DFT results

Within rVV10, a neutral Se-on-Ga antisite defect (site 1 of 4) in Ga₄TeSe₃ (P2₁/m) (32-atom cell) is found to have a calculated widest band gap in the vicinity of the Fermi level of 0.201 eV and a calculated energy of the lowest unoccupied state relative to the highest occupied state of 0.000 eV.
Within WC, an Au₈Sn(110) slab (I4/mmm) (12.5 Å film) is found to have a density of states within about 0.2 eV of the Fermi energy of 0.342 states/eV per atom.
Within r2SCAN, Ga substituting for In in CuInSn (F-43m) (12.5% Ga) is found to have a unit cell dimension a of 6.323 Å, an average distance from the impurity site to the 4 nearest atoms of 2.664 Å and a volume change per atom of -1.194 %.
The (100) surface of K4OBr2 (I4/mmm) (5.1 Å film) was studied in r2SCAN, where its E_vac − E_CBM equals 1.1 eV.
Within PBEsol+DMFT, Ag substituting for Pd (site 2 of 4) in Co3Pd2 (P3m1) (25% Ag) is found to have a largest screened d-shell local moment in the paramagnetic phase of 1.701 μB and a max. instantaneous d moment of 1.918 μB.
A (110) thin film of Ba₅Mg₄Ga (about 9 Å thick ({110} on the underlying cubic axes), with Al for the outermost Ga) was studied in PBEsol, where its mean nearest-neighbour distance equals 3.540 Å, its vertical distance between the top and bottom atoms equals 6.140 Å and its nearest-neighbour separation between a substitutional atom and the host film equals 3.369 Å.
La₆Sn₂NO (Fm-3m) was studied in HSE06, where its density of states within about 0.4 eV of the Fermi energy equals 0.589 states/eV per atom.
Within HSE06, the (100) surface of FeSO4 (Pmn21) (11.9 Å film) (remark: not the ground state) is found to have a surface energy per unit area of 0.3 J/m2.
Within LDA, BiInTe₃ (Cm) is found to have an average volume per atom of 31 Å3/atom.
Rh3BSn (I4/mcm) was studied in optB88-vdW, where its density of states within about 0.4 eV of the Fermi energy equals 0.506 states/eV per atom.
IrNi₇ (Fm-3m) was studied in PBEsol, where its density of states within about 0.4 eV of the Fermi energy equals 1.567 states/eV per atom, its spin polarisation in the vicinity of the Fermi level equals -43.10 % and its largest atomic spin magnetic moment equals 0.823 μB.
A 2D form of Sn₃S₅Se (P31m) (1 layer) was studied in HSE06+D3, where its calculated Eg^dir equals 2.619 eV and its direction-averaged hole mass mh (harmonic mean) equals 0.453 mₑ.
Within PBEsol, Co3NiCu10 (C2) is found to have an enthalpy of formation of 0.1 eV per atom.
CsCl-type RhAl was studied in PBEsol, where its density of states within about 0.4 eV of the Fermi energy equals 0.333 states/eV per atom.
Within SevenNet-0 (machine-learned potential), Na3SbO4 (P4122) is found to have an elastic stiffness coefficient c44 of 53.47 GPa, a maximum zone-centre vibrational frequency of the computational cell of 634.8 cm-1, a Voigt-Reuss-Hill Poisson ratio ν_VRH of 0.243, a longitudinal sound speed in the polycrystalline material of 5.385 km/s, a polycrystalline shear wave velocity of 3.138 km/s and an elastic Debye temperature θD of 443.6 K.
Within PBEsol, Mg₃Pb₃Cu₄In₄ (C2/m) is found to have an average bond length from Mg to its 4 closest atoms of 2.819 Å and an average bond length from Pb to its 4 closest atoms of 2.789 Å.